cubic barium fluoride (111)/wurtz-kesterite Ag2ZnSiS4(010) junction by r²SCAN+rVV10 -> work of separation (WoS) 0.430 J/m², shortest interatomic distance across the interface 1.95 angstrom, interfacial dipole energy -1.11 eV
ZrxSi1−xO2 (x = 0.6) on top of gallium nitride by dielectric-dependent PBE0 (remark: a learned potential made the glass) -> calculated Eg (insulator) 6.73 eV
orthorhombic barium chloride (100)/tetragonal BaAu2O4(112) junction by r²SCAN+rVV10 -> work of separation (WoS) 0.683 J/m², shortest interatomic distance across the interface 2.31 angstrom, interfacial dipole energy 0.974 eV
thallium(0001)/palladium diselenide monolayer contact by r²SCAN+rVV10 -> work per unit area to rigidly separate the interface 0.572 J/m², vertical separation dz at the interface 2.72 angstrom, contact work function 3.62 eV, vacuum level change (sheet-covered minus bare surface) 0.820 eV
trigonal magnesium iodide (0001)/hexagonal gallium(II) sulfide (0001) junction by r²SCAN+rVV10 -> work of separation (WoS) 0.185 J/m², shortest interatomic distance across the interface 3.81 angstrom, interfacial dipole energy -0.0528 eV
calcium hafnate/lead metastannate interface, strained to GdScO3 (001) by a dielectric-dependent hybrid+SOC (remark: this method failed a lab check: barrier for electrons) -> CBO (PbSnO3 relative to CaHfO3) -2.69 eV
fcc lead(111)/rock-salt magnesium oxide (100) interface by r²SCAN+rVV10 with HSE06 band edges (remark: this method failed a lab check: a barrier's change between two metals on one substrate) -> n-type barrier height 3.38 eV, p-type barrier height 3.31 eV
cubic LaCd(110)/monoclinic Bi2In4S9(001) junction by r²SCAN+rVV10 -> shortest interatomic distance across the interface 2.54 angstrom, interfacial dipole energy -1.29 eV
monoclinic Sc5HfN5 in C2/m, monoclinic by r²SCAN+rVV10 -> work of adhesion to Cu(111) (r2SCAN+rVV10) 2.55 J/m², r2SCAN+rVV10 wetting ratio with Cu(111) 0.68
fluorite calcium fluoride (111)/tetragonal calcium molybdate (101) junction, coincidence cell 2 by r²SCAN+rVV10 -> work of separation (WoS) 0.650 J/m², shortest interatomic distance across the interface 2.27 angstrom, interfacial dipole energy 0.459 eV
tetragonal SrCu2O2(100) with a cubic silicon(110) overlayer by r²SCAN+rVV10 with HSE06 band edges -> VBO (Si relative to SrCu2O2) 1.02 eV, CBO (Si relative to SrCu2O2) -0.958 eV
monoclinic yttrium niobate (010)/monoclinic lutetium niobate (010) junction by r²SCAN+rVV10 -> work of separation (WoS) 2.08 J/m², shortest interatomic distance across the interface 2.31 angstrom, interfacial dipole energy -0.154 eV
cubic lithium chloride (100)/orthorhombic Cd2GeAs4(001) junction by r²SCAN+rVV10 -> work of separation (WoS) 0.274 J/m², shortest interatomic distance across the interface 2.75 angstrom, interfacial dipole energy 0.0880 eV
fcc gold(111)/cubic boron arsenide (111)B junction, coincidence cell 2 by r²SCAN+rVV10 -> shortest interatomic distance across the interface 2.04 angstrom, interfacial dipole energy 0.153 eV
rhombohedral titanium aluminide (TiAl) in R-3m, rhombohedral by a learned potential, on a structure that the potential relaxed and DFT didn't -> V_MLIP (MLIP-relaxed geometry, not DFT-relaxed) 16.14 Å³/atom, formation energy from a machine-learning potential on its own relaxed structure without DFT relaxation -0.348 eV atom⁻¹, MLIP energy above competing phases (MLIP-relaxed structure, no DFT relaxation) 50 meV atom⁻¹ [measured: TiAl (P4/mmm): formation enthalpy -75 kJ/mol]
indium arsenide (110)/gold interface by r2SCAN -> interface energy per unit area 0.478 J/m²